Computed values

According to r2SCAN, La3BCCl3 in P21/m has a La 5d orbital occupancy per atom of 1.8, a centre of gravity of the occupied La 5d states with respect to the Fermi energy of -3.16 eV, a La 4f orbital occupancy per atom of 0.2, a centre of gravity of the occupied La 4f states with respect to the Fermi energy of -2.72 eV, a B 2p orbital occupancy per atom of 2.2 and a centre of gravity of the occupied B 2p states with respect to the Fermi energy of -3.46 eV.
At the r2SCAN level, CaGeF6 in P312 shows a Ge 4s orbital occupancy per atom of 0.5, a mean energy of the filled germanium 4s states measured from the valence band edge of -6.18 eV, a Ge 4p orbital occupancy per atom of 0.7, a mean energy of the filled germanium 4p states measured from the valence band edge of -3.46 eV, a F 2p orbital occupancy per atom of 5.6 and a mean energy of the filled fluorine 2p states measured from the valence band edge of -1.31 eV.
According to r2SCAN, Nb₂MnSi₃ in P6₃/mmc, #194 has a Nb 4d orbital occupancy per atom of 4.4, a centre of gravity of the occupied Nb 4d states with respect to the Fermi energy of -2.76 eV, a Mn 3d orbital occupancy per atom of 6.1, a centre of gravity of the occupied Mn 3d states with respect to the Fermi energy of -2.03 eV, a Si 3p orbital occupancy per atom of 2.8 and a centre of gravity of the occupied Si 3p states with respect to the Fermi energy of -5.15 eV.
According to r2SCAN, Gd₂TiMoO₈ in I4̄, #82 has a Mo 4d orbital occupancy per atom of 3.3, a mean energy of the filled molybdenum 4d states measured from the valence band edge of -4.95 eV, an O 2p orbital occupancy per atom of 4.8 and a mean energy of the filled oxygen 2p states measured from the valence band edge of -2.27 eV.
At the r²SCAN+rVV10 level, C12H18BrN4O3Re in P-1 shows a N 2p orbital occupancy per atom of 3.5, a mean energy of the filled nitrogen 2p states measured from the valence band edge of -5.38 eV, a H 1s orbital occupancy per atom of 0.6, a mean energy of the filled hydrogen 1s states measured from the valence band edge of -5.39 eV, a Re 5d orbital occupancy per atom of 5.8 and a mean energy of the filled rhenium 5d states measured from the valence band edge of -2.03 eV.
According to r2SCAN, Ba₃Pd₄Ag₂ in C2/m, #12 has a Ba 5p orbital occupancy per atom of 6.0, a centre of gravity of the occupied Ba 5p states with respect to the Fermi energy of -14.04 eV, a Pd 4d orbital occupancy per atom of 9.6, a centre of gravity of the occupied Pd 4d states with respect to the Fermi energy of -2.61 eV, an Ag 4d orbital occupancy per atom of 9.9 and a centre of gravity of the occupied Ag 4d states with respect to the Fermi energy of -4.88 eV.
According to r2SCAN, Ag₃Au₄Al₂ in C2/m, #12 has an Ag 4d orbital occupancy per atom of 9.8, a centre of gravity of the occupied Ag 4d states with respect to the Fermi energy of -4.97 eV, an Au 5d orbital occupancy per atom of 9.7, a centre of gravity of the occupied Au 5d states with respect to the Fermi energy of -5.00 eV, an Al 3p orbital occupancy per atom of 2.6 and a centre of gravity of the occupied Al 3p states with respect to the Fermi energy of -4.03 eV.
According to r2SCAN, Ag₂ZnGa₅ in C2/m, #12 has a Ga 4p orbital occupancy per atom of 2.2 and a centre of gravity of the occupied Ga 4p states with respect to the Fermi energy of -4.08 eV.
According to r2SCAN, Ba₄InGe₃ in Pmm2, #25 has a Ge 4s orbital occupancy per atom of 1.6, a centre of gravity of the occupied Ge 4s states with respect to the Fermi energy of -7.89 eV, a Ge 4p orbital occupancy per atom of 3.6 and a centre of gravity of the occupied Ge 4p states with respect to the Fermi energy of -1.74 eV.
At the r2SCAN level, Sc₆CuSe₂ in P6̄2m, #189 shows a Sc 3d orbital occupancy per atom of 2.0, a centre of gravity of the occupied Sc 3d states with respect to the Fermi energy of -1.39 eV, a Cu 3d orbital occupancy per atom of 9.6, a centre of gravity of the occupied Cu 3d states with respect to the Fermi energy of -3.70 eV, a Se 4p orbital occupancy per atom of 4.7 and a centre of gravity of the occupied Se 4p states with respect to the Fermi energy of -5.08 eV.
At the r2SCAN level, Ba₆Ag₃Ge₅ in Cm, #8 shows a Ba 5p orbital occupancy per atom of 6.0, a centre of gravity of the occupied Ba 5p states with respect to the Fermi energy of -13.90 eV, an Ag 4d orbital occupancy per atom of 9.9, a centre of gravity of the occupied Ag 4d states with respect to the Fermi energy of -4.74 eV, a Ge 4s orbital occupancy per atom of 1.7 and a centre of gravity of the occupied Ge 4s states with respect to the Fermi energy of -7.85 eV.
At the r2SCAN level, Ti2VAuC in P4/mmm shows a C 2p orbital occupancy per atom of 3.5 and a centre of gravity of the occupied C 2p states with respect to the Fermi energy of -3.78 eV.
According to r2SCAN, neighborite (sodium magnesium fluoride) has a F 2p orbital occupancy per atom of 5.8 and a mean energy of the filled fluorine 2p states measured from the valence band edge of -1.04 eV.
According to r2SCAN, TiNbC₂ in P4/mmm, #123 has a Ti 3d orbital occupancy per atom of 2.7, a centre of gravity of the occupied Ti 3d states with respect to the Fermi energy of -3.60 eV, a Nb 4d orbital occupancy per atom of 3.9, a C 2p orbital occupancy per atom of 3.3 and a centre of gravity of the occupied C 2p states with respect to the Fermi energy of -3.99 eV.
According to r2SCAN, Rh₃AuGa₂ in P4/mmm, #123 has a Ga 4p orbital occupancy per atom of 2.0 and a centre of gravity of the occupied Ga 4p states with respect to the Fermi energy of -4.32 eV.
At the r²SCAN+rVV10 level, Ba2Cd2Sb3 in C2/m shows a Ba 5p orbital occupancy per atom of 6.0, a mean energy of the filled barium 5p states measured from the valence band edge of -13.85 eV, a Cd 4d orbital occupancy per atom of 10, a mean energy of the filled cadmium 4d states measured from the valence band edge of -9.15 eV, a Sb 5s orbital occupancy per atom of 1.8 and a mean energy of the filled antimony 5s states measured from the valence band edge of -9.10 eV.